Calculations on tetragonal LaSc2Ga3 (#123) with r2SCAN yield a V/N of 21.1 Å³/atom.